First-principles data

Formula; Symmetry; Theory; Remark; Result; measured
SiCO4; C2221, #20; SevenNet-0+D3(BJ) (machine-learned potential); -; "shear modulus (VRH average) 58.20 GPa; Young's modulus (Voigt–Reuss–Hill average) 128.0 GPa; νH 0.099; aggregate compressional wave velocity VP 6.791 km s⁻¹; transverse sound velocity vt of the polycrystalline aggregate 4.530 km s⁻¹; ΘD (elastic) 680.7 K"; -
rock-salt GaAs; -; GFN1-xTB (tight binding); -; "shear modulus (VRH average) 24.63 GPa; Young's modulus (Voigt–Reuss–Hill average) 66.12 GPa; elastic tensor component C11 130.8 GPa; elastic tensor component C12 39.51 GPa; elastic tensor component C44 15.87 GPa"; GaAs (F-43m): shear modulus 46.6 GPa, Young's modulus 118 GPa
Nb4LiNa3O12; C2, #5; MACE-MPA-0+D3(BJ) (machine-learned potential); -; "shear modulus (VRH average) 24.33 GPa; Young's modulus (Voigt–Reuss–Hill average) 65.41 GPa; max. Γ phonon freq. (computed cell) 773.6 1/cm; νH 0.344; aggregate compressional wave velocity VP 5.134 km s⁻¹; transverse sound velocity vt of the polycrystalline aggregate 2.501 km s⁻¹"; -
Cs2IBr; P4/mmm, #123; PBE+D4; -; "shear modulus (VRH average) 4.68 GPa; Young's modulus (Voigt–Reuss–Hill average) 12.20 GPa; energy of mixing ΔE_mix (reference states: CsI and CsBr, both in space group Fm-3m) 14.15 meV atom⁻¹; νH 0.304; aggregate compressional wave velocity VP 2.130 km s⁻¹; transverse sound velocity vt of the polycrystalline aggregate 1.130 km s⁻¹"; -
In4PN3; P-43m, #215; PET-MAD-S 1.6 (machine-learned potential); -; "shear modulus (VRH average) 43.09 GPa; Young's modulus (Voigt–Reuss–Hill average) 114.5 GPa; energy of mixing ΔE_mix (reference states: InP and InN, both in space group F-43m) 120.3 meV atom⁻¹; νH 0.329; hardness (Vickers, empirical estimate) 6.507 GPa; aggregate compressional wave velocity VP 5.217 km s⁻¹"; -
AlGaCoRu; P4mm, #99; SevenNet-0 (machine-learned potential); -; "shear modulus (VRH average) 59.19 GPa; Young's modulus (Voigt–Reuss–Hill average) 161.5 GPa; elastic tensor component C11 258.1 GPa; elastic tensor component C12 165.7 GPa; elastic tensor component C13 170.6 GPa; elastic tensor component C33 251.2 GPa"; -
MoSiC2; R3m, #160; PET-OMAD-S (machine-learned potential); -; "shear modulus (VRH average) 84.68 GPa; Young's modulus (Voigt–Reuss–Hill average) 224.6 GPa; elastic tensor component C11 333.1 GPa; elastic tensor component C12 132.3 GPa; elastic tensor component C13 148.8 GPa; elastic tensor component C33 431.1 GPa"; -
SnMg2SiN4; Pc, #7; PBEsol; -; "shear modulus (VRH average) 76.56 GPa; Young's modulus (Voigt–Reuss–Hill average) 195.9 GPa; max. Γ phonon freq. (computed cell) 827.1 1/cm; νH 0.280; aggregate compressional wave velocity VP 7.661 km s⁻¹; transverse sound velocity vt of the polycrystalline aggregate 4.236 km s⁻¹"; -
AlIn3Ga2Te4S4; Pm; PET-OMat-S (machine-learned potential); -; "shear modulus (VRH average) 6.27 GPa; Young's modulus (Voigt–Reuss–Hill average) 17.76 GPa; max. Γ phonon freq. (computed cell) 322.2 1/cm; νH 0.416; aggregate compressional wave velocity VP 2.986 km s⁻¹; transverse sound velocity vt of the polycrystalline aggregate 1.131 km s⁻¹"; -
Bi4Sb2Se3Te6; Cm, #8; PET-OMAD-S+D3(BJ) (machine-learned potential); -; "shear modulus (VRH average) 20.08 GPa; Young's modulus (Voigt–Reuss–Hill average) 52.38 GPa; νH 0.304"; -
CuCo5; P-62m, #189; MACE-MPA-0 (machine-learned potential); -; "shear modulus (VRH average) 79.57 GPa; Young's modulus (Voigt–Reuss–Hill average) 207.9 GPa; elastic tensor component C11 297.0 GPa; elastic tensor component C12 144.8 GPa; elastic tensor component C13 94.96 GPa; elastic tensor component C33 346.6 GPa"; -
Ag3Ca3As2P; P-62m, #189; LDA; doubtful; "shear modulus (VRH average) 47.50 GPa; Young's modulus (Voigt–Reuss–Hill average) 119.0 GPa; elastic tensor component C11 141.9 GPa; elastic tensor component C12 49.61 GPa; elastic tensor component C13 49.53 GPa; elastic tensor component C33 139.6 GPa"; -
Na9Sb2P; Immm, #71; PET-MAD-S 1.6 (machine-learned potential); -; "shear modulus (VRH average) 15.27 GPa; Young's modulus (Voigt–Reuss–Hill average) 37.26 GPa; max. Γ phonon freq. (computed cell) 238.2 1/cm; energy of mixing ΔE_mix (reference states: Na3P and Na3Sb, both in space group Fm-3m) 1.139 meV atom⁻¹; νH 0.220; aggregate compressional wave velocity VP 3.937 km s⁻¹"; -
WO3; Cmcm, #63; PBEsol; -; "shear modulus (VRH average) 70.20 GPa; Young's modulus (Voigt–Reuss–Hill average) 184.6 GPa; νH 0.315; aggregate compressional wave velocity VP 6.130 km s⁻¹; transverse sound velocity vt of the polycrystalline aggregate 3.186 km s⁻¹; ΘD (elastic) 441.3 K"; WO3 (phase not stated): Debye temperature 380 K (1 to 55 K, calorimetric, heat capacity)
Ga2AlInAs3Sb; Cm, #8; SevenNet-l3i5+D3(BJ) (machine-learned potential); -; "shear modulus (VRH average) 23.91 GPa; Young's modulus (Voigt–Reuss–Hill average) 63.05 GPa; max. Γ phonon freq. (computed cell) 348.2 1/cm; energy of mixing ΔE_mix (reference states: InGa3As3Sb and InAl3As3Sb, both in space group Cm) 11.65 meV atom⁻¹; νH 0.318; hardness (Vickers, empirical estimate) 3.611 GPa"; -
TaAsO5; P4/nmm, #129; SevenNet-0 (machine-learned potential); -; "shear modulus (VRH average) 56.28 GPa; Young's modulus (Voigt–Reuss–Hill average) 145.9 GPa; elastic tensor component C11 250.6 GPa; elastic tensor component C12 70.70 GPa; elastic tensor component C13 74.35 GPa; elastic tensor component C33 156.3 GPa"; -